DFT results

ordered Ge₀.₇₅Sn₀.₂₅ (110) surface (C2/m, monoclinic), 4.0 Å film with H-terminated surfaces by DFT-PBEsol -> film thickness t between the outermost non-hydrogen atom centers 4.042 angstrom, minimum interatomic distance excluding H atoms 2.424 angstrom
Cd₂Zn₄S₃Te₂Se (Cm, monoclinic) by PBEsol+D3(BJ) (remark: doubtful: it includes the strain energy of another functional's geometry) -> formation enthalpy -0.51 eV/atom
ordered In₀.₇₅Ga₀.₂₅Te (P-1, triclinic) by DFT-PBEsol -> cell parameter a 4.298 angstrom, cell length b 7.432 angstrom, c-axis length 7.440 angstrom, crystallographic density D_x 6.840 g/cm3, average nearest-neighbor distance 3.005 angstrom, min. internuclear distance 2.975 angstrom
In3GaAl2Sb6 (Cm), Cd substituting for In (site 2 of 3), 11.1% Cd by DFT-PBEsol -> cell parameter a 14.89 angstrom, cell length b 4.475 angstrom, c-axis length 12.61 angstrom, mean dopant–neighbour distance over the 4 closest atoms 2.758 angstrom, change in average atomic volume -0.498 %
cubic potassium tantalate, neutral Ta vacancy (VTa), 40-atom supercell, elemental reference states by DFT (LDA) (remark: doubtful: it includes the strain energy of another functional's geometry) -> ΔE_f 19.11 eV
tin dioxide (SnO₂) (P4₂/nmc, tetragonal) by RPBE (remark: doubtful: it includes the strain energy of another functional's geometry) -> formation enthalpy -1.32 eV/atom; vs measured: SnO2 (cassiterite, P42/mnm): formation enthalpy -580.8 kJ/mol, or -2.007 eV/atom (298.15 K)
Ti₃CN₂ (P2₁/m, monoclinic), neutral Ti vacancy (VTi) (next to 2 C and 4 N), 24-atom supercell, elemental reference states by DFT (LDA) -> ΔE_f 5.75 eV
ordered Ge₀.₅Si₂.₅N₄ (I-4, tetragonal), neutral Si vacancy (VSi) (site 2 of 2), 28-atom simulation cell by DFT (LDA) -> total magnetization of the cell 4 μ_B, maximum local spin moment 0.253 μ_B
Cu₂CoSiS₄ (I-42m, tetragonal) by TPSS (remark: not the ground state) -> mean density of states in a window of roughly ±0.4 eV centred on E_F 0.276 states/eV per atom, electron spin polarization in an energy window around E_F -40.63 %, maximum local spin moment 2.209 μ_B
RhB (P63/mmc), C substituting for B, 1 in 16 by DFT-PBE (remark: doubtful: it includes the strain energy of another functional's geometry) -> energy of substitution 2.64 eV
Ga₂Al₂GeO₈ (001) surface (C2/m, monoclinic), 22.9 Å thick layer by DFT (LDA) -> ionization energy 7.03 eV
TiO2 (Pnma), (010) surface, 3.8 Å film by DFT-PBE -> ionization energy 7.81 eV; vs measured: TiO2 (anatase, I41/amd): ionisation energy 7.3 eV (valence band maximum relative to vacuum)
MgZnO2 (R-3m), Cl substituting for O, 1 in 14 by DFT-PBEsol -> computed largest E_g near the Fermi energy 2.320 eV, computed energy gap between occupied and unoccupied states 0.000 eV; vs measured: Mg0.5Zn0.5O (alloy): band gap 4.5 eV (film, metastable solid solution)
ordered Mg₀.₅Hg₀.₅Se (11-20) surface (P3m1, trigonal), 8.5 Å thick layer by DFT (LDA) -> computed direct band gap 1.391 eV
Ir₃Ni₂ (100) surface (C2/m, monoclinic), 3.8 Å thick layer by DFT-PBEsol -> workfunction 5.38 eV
Cu2O (R-3m), neutral Cu vacancy (4-fold site), 24-atom cell by DFT-PBEsol -> average outward displacement of the defect's nearest neighbors -0.004 angstrom, largest displacement magnitude among host-lattice atoms 0.074 angstrom